Computed values

amorphous In-Ga oxide (In:Ga = 3:1), O atom (bonded to 2 In and 1 Ga; 1.89 Å from the defect) at interstitial H (charge +1; as a hydroxyl; nearest metals In at 2.4 Å, Ga at 2.6 Å, In at 2.7 Å, In at 2.9 Å and Ga at 3.2 Å)
functional: LAK on r2SCAN geometries
remark: such values missed their lab check; a learned potential made the glass
¹⁷O quadrupolar coupling constant C_Q: 2.58 MHz

amorphous indium gallium oxide with an atomic In:Ga ratio of 1:5, O atom (of a hydroxyl; neighbours Ga at 1.96 Å (which has 5 O), In at 2.15 Å (6 O); H at 0.995 Å; 1.0 Å from the defect) at interstitial H (charge +1; as a hydroxyl; nearest metals Ga at 2.4 Å, Ga at 2.5 Å, In at 2.5 Å, Ga at 2.8 Å and Ga at 2.9 Å)
functional: HSE06 on r2SCAN geometries
remark: such values missed their lab check; a learned potential made the glass
¹⁷O quadrupolar coupling constant C_Q: 5.44 MHz
η (EFG): 0.69

amorphous gallium zinc oxide with an atomic Ga:Zn ratio of 5:1, O atom (bonded to 3 Ga; 2.80 Å from the defect) at an O vacancy holding two H (charge +2; as one H on metal and a hydroxyl; the missing O was bonded to 2 Ga and 2 Zn; nearest metals Ga at 1.8 Å, Zn at 2.2 Å, Ga at 2.3 Å, Zn at 2.5 Å and Ga at 3.2 Å)
functional: HSE06 on r2SCAN geometries
remark: such values missed their lab check; a learned potential made the glass
¹⁷O quadrupolar coupling constant C_Q: 6.62 MHz

amorphous In-Ga-Zn oxide (In:Ga:Zn = 2:1:1), O atom (neighbours Ga at 1.84 Å (which has 4 O), In at 2.15 Å (5 O), In at 2.16 Å (6 O); 3.11 Å from the defect) at an O vacancy holding one H (charge -1; as H on metal; the missing O was bonded to 2 In and 1 Ga; nearest metals Ga at 1.5 Å, In at 1.7 Å, In at 2.3 Å, Ga at 3.8 Å and In at 3.9 Å)
functional: LAK on r2SCAN geometries
remark: such values missed their lab check; a learned potential made the glass; metals trap two of the electrons, and in HSE06 such forms are almost never as stable as charge +1
¹⁷O quadrupolar coupling constant C_Q: -3.84 MHz
η (EFG): 0.73

amorphous In-Ga-Zn oxide (In:Ga:Zn = 1:3:6), O atom (bonded to 1 Ga and 3 Zn; 3.58 Å from the defect) at an O vacancy holding two H (charge +2; as one H on metal and a hydroxyl; the missing O was bonded to 1 In, 1 Ga and 2 Zn; nearest metals Ga at 1.9 Å, Zn at 2.0 Å, Zn at 2.2 Å, In at 3.1 Å and Ga at 3.5 Å)
functional: r²SCAN
remark: such values missed their lab check; a learned potential made the glass; the sign means little, as η is near 1
¹⁷O quadrupolar coupling constant C_Q: 3.35 MHz
η (EFG): 0.90

amorphous Ga-Zn oxide (Ga:Zn = 1:2), O atom (bonded to 4 Zn; 3.35 Å from the defect) at an O vacancy holding one H (charge +1; as H on metal; the missing O was bonded to 4 Zn; nearest metals Zn at 1.8 Å, Zn at 2.0 Å, Zn at 2.5 Å, Zn at 3.0 Å and Ga at 3.0 Å)
functional: LAK on r2SCAN geometries
remark: such values missed their lab check; a learned potential made the glass; the sign means little, as η is near 1
¹⁷O quadrupolar coupling constant C_Q: 1.83 MHz

amorphous In-Zn oxide (In:Zn = 1:5), O atom (bonded to 4 Zn; 1.93 Å from the defect) at interstitial H (charge +1; as a hydroxyl; nearest metals Zn at 2.5 Å, Zn at 2.5 Å, Zn at 2.5 Å, Zn at 2.6 Å and Zn at 2.7 Å)
functional: HSE06 on r2SCAN geometries
remark: such values missed their lab check; a learned potential made the glass
¹⁷O quadrupolar coupling constant C_Q: -2.13 MHz

amorphous In-Ga-Zn oxide (In:Ga:Zn = 2:1:2), O atom (bonded to 3 In and 1 Ga; 3.25 Å from the defect) at an O vacancy holding two H (charge +2; as one H on metal and a hydroxyl; the missing O was bonded to 1 In, 1 Ga and 2 Zn; nearest metals Zn at 1.8 Å, Zn at 2.0 Å, Ga at 2.2 Å, In at 2.9 Å and Zn at 3.3 Å)
functional: r²SCAN
remark: such values missed their lab check; a learned potential made the glass
¹⁷O quadrupolar coupling constant C_Q: 2.87 MHz
η (EFG): 0.77

InGaZnO₄ (amorphous, low density, 5.24 g/cm³), O atom (bonded to 2 Ga and 1 Zn at 1.80 to 1.91 Å), non-defective cell, melt-quench realization 2
functional: HSE06 on r2SCAN geometries
remark: such values missed their lab check; a learned potential made the glass
¹⁷O quadrupolar coupling constant C_Q: 5.67 MHz

a-In–Ga–Zn–O with cation ratio In:Ga:Zn = 2:1:3, O atom (bonded to 2 In and 2 Zn; 2.63 Å from the defect) at interstitial H (charge -1; as H on metal; nearest metals In at 1.8 Å, In at 2.5 Å, In at 2.9 Å, In at 3.2 Å and Zn at 3.3 Å)
functional: r²SCAN
remark: such values missed their lab check; a learned potential made the glass; usually not the lowest form at this charge; the sign means little, as η is near 1
¹⁷O quadrupolar coupling constant C_Q: 2.38 MHz
η (EFG): 0.91

amorphous indium gallium oxide with an atomic In:Ga ratio of 1:1, O atom (bonded to 1 In and 2 Ga; 2.58 Å from the defect) at interstitial H (charge -1; as a hydroxyl; nearest metals Ga at 2.5 Å, In at 2.6 Å, Ga at 2.8 Å, In at 3.2 Å and In at 3.3 Å)
functional: r²SCAN
remark: such values missed their lab check; a learned potential made the glass; metals trap two of the electrons, and in HSE06 such forms are almost never as stable as charge +1
¹⁷O quadrupolar coupling constant C_Q: 6.12 MHz
η (EFG): 0.46

a-In–Ga–Zn–O with cation ratio In:Ga:Zn = 1:3:2, O atom (of a hydroxyl; neighbours Ga at 1.94 Å (which has 5 O), Zn at 2.00 Å (4 O); H at 0.969 Å; 0.97 Å from the defect) at interstitial H (charge -1; as a hydroxyl; nearest metals Ga at 2.4 Å, Zn at 2.5 Å, In at 3.1 Å, Ga at 3.4 Å and Zn at 3.7 Å)
functional: HSE06 on r2SCAN geometries
remark: such values missed their lab check; a learned potential made the glass; it may ionize in a larger cell; metals trap two of the electrons, and in HSE06 such forms are almost never as stable as charge +1; the sign means little, as η is near 1
¹⁷O quadrupolar coupling constant C_Q: 7.16 MHz
η (EFG): 0.98

a-In–Ga–Zn–O with cation ratio In:Ga:Zn = 3:1:2, O atom (bonded to 2 In and 1 Zn; 3.08 Å from the defect) at interstitial H (charge -1; as H on metal; nearest metals In at 1.7 Å, Ga at 1.9 Å, Zn at 2.9 Å, Ga at 3.0 Å and Ga at 3.2 Å)
functional: r²SCAN
remark: such values missed their lab check; a learned potential made the glass; usually not the lowest form at this charge
¹⁷O quadrupolar coupling constant C_Q: 4.30 MHz
η (EFG): 0.19

a-In–Ga–Zn–O with cation ratio In:Ga:Zn = 1:1:4, O atom (bonded to 1 In and 3 Zn; 3.41 Å from the defect) at interstitial H (charge +1; as a hydroxyl; nearest metals Zn at 2.3 Å, Ga at 2.5 Å, Zn at 2.5 Å, In at 2.6 Å and Zn at 2.9 Å)
functional: r²SCAN
remark: such values missed their lab check; a learned potential made the glass; includes a lasting rearrangement of the glass
¹⁷O quadrupolar coupling constant C_Q: -2.61 MHz
η (EFG): 0.82

amorphous In-Ga-Zn oxide (In:Ga:Zn = 2:2:1), O atom (bonded to 2 In and 1 Ga at 1.82 to 2.11 Å), defect-free, quenched sample 6
functional: LAK on r2SCAN geometries
remark: such values missed their lab check; a learned potential made the glass
¹⁷O quadrupolar coupling constant C_Q: 4.55 MHz

amorphous In-Ga-Zn oxide (In:Ga:Zn = 4:1:1), O atom (bonded to 1 In and 2 Ga; 3.27 Å from the defect) at interstitial H (charge -1; as a hydroxyl; nearest metals Zn at 2.5 Å, In at 2.8 Å, In at 2.8 Å, Ga at 3.0 Å and Ga at 3.1 Å)
functional: r²SCAN
remark: such values missed their lab check; a learned potential made the glass; it may ionize in a larger cell; metals trap two of the electrons, and in HSE06 such forms are almost never as stable as charge +1
¹⁷O quadrupolar coupling constant C_Q: 5.66 MHz
η (EFG): 0.39